Calculated properties

Q: What does r2SCAN + SOC give for C14H10CdN12S2 [C2/c]?
A: The SOC-induced valence-band spin splitting is 0.00 meV, the valence-band spin-splitting constant is 0.00 eV Å, the conduction-band spin splitting Δc is 0.00 meV and the conduction-band spin-splitting coefficient α is 0.00 eV Å.

Q: What does r2SCAN + SOC give for ZnO [R3m]?
A: The SOC-induced valence-band spin splitting is 0.00 meV and the conduction-band spin splitting Δc is 0.00 meV.

Q: What does r2SCAN + SOC give for C10H8F3LiN4O [P-1]?
A: The SOC-induced valence-band spin splitting is 0.00 meV, the valence-band spin-splitting constant is 0.00 eV Å, the conduction-band spin splitting Δc is 0.00 meV and the conduction-band spin-splitting coefficient α is 0.00 eV Å.

Task: estimate the r2SCAN + SOC result for Fr2LiAs [Cmcm].
Answer: SOC-induced valence-band spin splitting 0.00 meV, valence-band spin-splitting constant 0.00 eV Å, conduction-band spin splitting Δc 0.00 meV and conduction-band spin-splitting coefficient α 0.00 eV Å

Task: estimate the r2SCAN + SOC result for C11H19NO [P-1].
Answer: SOC-induced valence-band spin splitting 0.00 meV, valence-band spin-splitting constant 0.00 eV Å, conduction-band spin splitting Δc 0.00 meV and conduction-band spin-splitting coefficient α 0.00 eV Å

Q: What does r2SCAN + SOC give for Cs2Al2O(PO4)2 [P-1]?
A: The SOC-induced valence-band spin splitting is 0.00 meV, the valence-band spin-splitting constant is 0.00 eV Å, the conduction-band spin splitting Δc is 0.00 meV and the conduction-band spin-splitting coefficient α is 0.00 eV Å.

Q: What does r2SCAN + SOC give for C8H8N8S2Zn [P-1]?
A: The SOC-induced valence-band spin splitting is 0.00 meV, the valence-band spin-splitting constant is 0.00 eV Å, the conduction-band spin splitting Δc is 0.00 meV and the conduction-band spin-splitting coefficient α is 0.00 eV Å.

Task: estimate the r2SCAN + SOC result for Tl2LaAcS4 [P2/m].
Answer: SOC-induced valence-band spin splitting 0.00 meV, valence-band spin-splitting constant 0.00 eV Å, conduction-band spin splitting Δc 0.00 meV and conduction-band spin-splitting coefficient α 0.00 eV Å

Q: What does r2SCAN + SOC give for YCuMg30O32 [P4/mmm]?
A: The SOC-induced valence-band spin splitting is 0.00 meV, the valence-band spin-splitting constant is 0.00 eV Å, the conduction-band spin splitting Δc is 0.00 meV and the conduction-band spin-splitting coefficient α is 0.00 eV Å.

Q: What does r2SCAN + SOC give for MgTa2Ir3Sb3 [Cc]?
A: The SOC-induced valence-band spin splitting is 93 meV, the conduction-band spin splitting Δc is 0.00 meV and the conduction-band spin-splitting coefficient α is 0.14 eV Å.

Task: estimate the r2SCAN + SOC result for RbCuTe [P-6m2].
Answer: SOC-induced valence-band spin splitting 0.00 meV and conduction-band spin splitting Δc 0.00 meV

Task: estimate the r2SCAN + SOC result for CaIn2S4 [Cmcm].
Answer: SOC-induced valence-band spin splitting 0.00 meV, valence-band spin-splitting constant 0.00 eV Å, conduction-band spin splitting Δc 0.00 meV and conduction-band spin-splitting coefficient α 0.00 eV Å

Task: estimate the r2SCAN + SOC result for BaHf(BO3)2 [R-3].
Answer: SOC-induced valence-band spin splitting 0.00 meV, valence-band spin-splitting constant 0.00 eV Å, conduction-band spin splitting Δc 0.00 meV and conduction-band spin-splitting coefficient α 0.00 eV Å

Q: What does r2SCAN + SOC give for Tl2TiI4Br2 [C2/m]?
A: The SOC-induced valence-band spin splitting is 0.00 meV, the valence-band spin-splitting constant is 0.00 eV Å, the conduction-band spin splitting Δc is 0.00 meV and the conduction-band spin-splitting coefficient α is 0.00 eV Å.

Q: What does r2SCAN + SOC give for BeIn2Cl4 [I-42m]?
A: The SOC-induced valence-band spin splitting is 0.00 meV and the conduction-band spin splitting Δc is 0.00 meV.

Task: estimate the r2SCAN + SOC result for Co4SnS8 [F-43m].
Answer: SOC-induced valence-band spin splitting 11 meV, conduction-band spin splitting Δc 0.00 meV and conduction-band spin-splitting coefficient α 0.08 eV Å